Calculated properties

| compound | symmetry | system | measured | functional | remark | energy of formation [eV per atom] |
|---|---|---|---|---|---|---|
| tetragonal AuFe4Ti5 | P4/mmm | - | - | HSE06 | - | -0.03 |
| cubic Nb3Ta5 | Im-3m | - | - | HSE06 | - | -0.01 |
| tetragonal N5Ti4Zr | I4/mmm | - | - | SevenNet-0 (machine-learned potential) | - | -1.73 |
| tetragonal Ag4SnTe4 | I-42m | - | - | HSE06 | doubtful: it includes the strain energy of another functional's geometry | -0.07 |
| C4GeSi7 | P3m1 | - | - | PBEsol | - | 0.68 |
| trigonal Cd2Pb3SnTe6 | P-3m1 | - | - | r2SCAN | - | -0.43 |
| Sc4IrPt2Zn | R-3m | - | - | PBEsol | - | -0.97 |
| TcPt3O6 | Cmmm | - | - | SOGGA | - | -0.55 |
| Ga3Al3P4Sb2 | P3m1 | - | - | r²SCAN+rVV10 | doubtful: it includes the strain energy of another functional's geometry | -0.37 |
| Au2Al | P63/mmc | - | Au2Al (γ): formation enthalpy = -104.7 kJ/mol, or -0.3617 eV/atom | LDA | - | -0.34 |
| orthorhombic Ga2In2SbTe3 | Imm2 | - | - | PBEsol | - | -0.18 |
| cubic CoMgMn2 | F-43m | - | - | PBEsol | not the ground state | 0.37 |
| CaZnTeSO8 | P3m1 | - | - | r2SCAN | - | -1.64 |
| Ti3Ga4 | Immm | - | - | r2SCAN | - | -0.45 |
| Hf3Ti2S5Se5 | Cm | - | - | rVV10 | - | -1.38 |
| rhombohedral V5W2 | R-3m | - | - | HSE06 | - | -0.06 |
| trigonal MoO6W2 | P-31m | - | - | HSE06 | - | -1.69 |
| tetragonal Al4Ru5 | I4/mmm | - | - | PET-OMat-S (machine-learned potential) | - | -0.05 |
| monoclinic CoPd5 | C2/m | - | - | MACE-MPA-0 (machine-learned potential) | - | 0.02 |
| LiIrF6 | R-3m | - | - | LDA | doubtful: it includes the strain energy of another functional's geometry | -1.90 |
| monoclinic Al2Na2S3Se | C2 | - | - | HSE06 | - | -1.30 |
| hexagonal Hf2N6V3Zr | P-62m | - | - | TPSS | - | -1.20 |
| tetragonal Bi2LaY | P4/mmm | - | - | r2SCAN | - | -1.20 |
| orthorhombic Au2GeS2Se2Sr | P21212 | P21212 order with 54% unlike pairs | - | SevenNet-0 (machine-learned potential) | - | -0.69 |